- Si(100)-(2×1) in the aligned arrangement of OH and H, one of each per dimer, the OH all on the same side of the row, one impact of a neutral 25 eV Ar atom, incident along the normal, aimed at a point 0.1 Å from the highest Si atom, on a line that passes 0.97 Å from H 2.0 Å above the top and 0.73 Å from O 1.5 Å above the top, slab at 0 K: r2SCAN molecular dynamics (remark: not checked against measurements; a longer run might end differently; one trajectory, not a mean) number of the slab's bonds left broken (between the atoms that remain, after relaxing) 5, number of new bonds in the slab (between the atoms that remain, after relaxing) 5